Formula	Symmetry	System	Method	Remark	Work function [eV]
Ni4Nb	Imma	(100) slab, 7.6 Å thin film	HSE	-	4.51
ZnPt3V2	P4/mmm	(110) slab, 7.7 Å thin film	GGA-PBEsol	-	4.88
TiS2	-	atomically thin sheet	GGA-PBEsol	-	5.76
CuNiZrSi2	I-4m2	(100) slab, 7.4 Å thin film	GGA-PBEsol	-	4.51
BiSb2Te4	R-3m	atomically thin sheet, 1 layer thick	rVV10	-	4.44
Mo2NbTa	P4/mmm	(110) slab, 6.8 Å thin film	rMS-RPBEl	-	4.49
Hf5Ru6Sn	Immm	(001) surface, 6.8 Å film	optB88-vdW	-	4.88
SrAg2GeSi	I4mm	(100) surface, 8.7 Å film	r2SCAN+rVV10	-	3.83
Al3AgMn2	P4/mmm	(101) slab, 10.7 Å thin film	HSE	-	4.12
TaHf3Se8	-	neutral Se vacancy (site 1 of 4) in a sheet, 36-atom simulation cell	GGA-PBEsol	doubtful	4.98
TiMn2Ga3	Cmmm	(100) surface, 5.7 Å film	GGA-PBEsol	doubtful	4.40
Pd7ZrAs2	I4/mmm	(100) slab, 6.1 Å thin film	r2SCAN+D3(BJ)-ATM	-	4.47
Y3Te2S2	C2/m	(001) slab, 14.4 Å thin film	HSE	-	4.02
TaPt5	C2/m	(110) surface, 14.1 Å film	GGA-PBEsol	-	5.43
YPd2Sb	-	(11-20) film, about 11 Å thick (on the ordered crystal's own axes), with Ni for the outermost Pd	r²SCAN	-	3.89
SrPt2GaAl	I-4m2	(100) surface, 8.4 Å film	WC	-	3.30
InPtCe	P-62m	(10-10) slab, 6.5 Å thin film	GGA-PBEsol	-	2.93
AlCuMg2	-	(0001)-oriented slab, thickness t ≈ 13 Å (ordered-cell indices), Ca substitution at the outermost Mg sites	GGA-PBEsol	-	2.70
Al2ZnPtCa	I4mm	(100) slab, 8.2 Å thin film	DFT-LDA	-	3.67
Zn2CuRh3	-	(010)-oriented slab, t_film ≈ 13 Å, surface ∥ parent {110}_cubic, outermost Cu → Au	r²SCAN	-	5.15
SnInHf4	P4/mcc	(101) slab, 6.5 Å thin film	GGA-PBEsol	-	3.88
VB2	-	(10-11)-oriented slab, thickness: approx. 8 Å	r²SCAN	-	4.60
InCu8	I4/mmm	(100) slab, 7.8 Å thin film	HSE	-	4.39
TaAs2	-	(101)-oriented slab, ~10 Å thick, outermost As replaced by P	N12	-	4.82
TiHfSi	P4/nmm	(001) slab, 14.5 Å thin film	AM05	-	2.95
W8Ta2Ti	-	(001)-oriented slab, ca. 14 Å thick, in the ordered crystal's own setting	WC	-	3.45
Al3Ag	P4/nmm	(100) slab, 5.7 Å thin film	HSE	-	4.21
La2MgP2	-	(100)-oriented slab, thickness t ≈ 12 Å (ordered-cell indices), Sm substitution at the outermost La sites	GGA-PBEsol	-	2.99
TaZrHfS6	P312	atomically thin sheet, 2-layer	TM	-	5.25
TaZrC	C2/m	(110) slab, 9.1 Å thin film	AM05	-	2.48
HgSb2	I41/amd	(110) surface, 6.2 Å film	DFT-LDA	-	4.63
TiZrAs2	P6_3mc	(11-20) slab, 3.7 Å thin film	r²SCAN	-	4.58